DFT results

According to ωB97X-D3(BJ), the ligand redistribution TaBr₅(g) + SiH₂I₂(g) → TaBr₄I(g) + SiH₂BrI(g) has a length of the first reactant's tantalum–bromine bond undergoing reaction of 2.46 Å, a MBO of the reacting Ta–Br bond in reactant 1 of 1.15, a Ta Hirshfeld charge (first reactant) of 0.48 e, a R_Si–I (reacting bond in reactant 2) of 2.41 Å, a Mayer bond order in reactant 2 of the Si–I bond involved in the reaction of 1.18 and a Hirshfeld partial charge on the Si atom of the second reactant of 0.24 e.

At the ωB97X-D3(BJ) level, the gas-phase protolysis TaH3Cp2 + HBr → TaH2Cp2Br + H2 shows a Ta–Br internuclear separation for the new bond in the first-listed product of 2.66 Å, a Mayer bond order of the new Ta-Br bond in the first product of 0.82, a Hirshfeld charge q(Ta) in the first product of 0.33 e, a distance between the two newly bonded H atoms in the second product of 0.76 Å and a Mayer bond index for the second product's new H-H bond of 1.00.